First-principles data

## hydroxylated wurtzite ZnO(0001), with 5.6 bridging OH per nm², surface O atom (bonded to Zn, and to Si of the adsorbate; accepting an H bond from O; 0.7 Å above the adsorbate-free surface's top heavy atom) beside reacted Si2Cl6 (split into Cl5Si2 (on O) and Cl (on Zn)), coverage 0.92 per nm²
r²SCAN ΔSCF on r²SCAN+rVV10 geometries results
remark: its lab check passed, but had no case like this; the slab has an unscreened polarization field; other products may be lower
O 1s XPS shift due to final-state effects, measured from the substrate's own peak: 0.74 eV